Computed values

Task: estimate the hybrid DFT (HSE06) result for a Ti vacancy in a stack of monoclinic HfO2(010) between TiN(001) electrodes with 3.7 more O per nm² (outermost electrode layer at interface 1, site coordinated by 5 N + 1 O, 9.4×10¹³ cm⁻²) (remark: one site in one model; only its sign was checked against measurements).
Answer: shift of the electron barrier (positive if the effective work function rises) -0.02 eV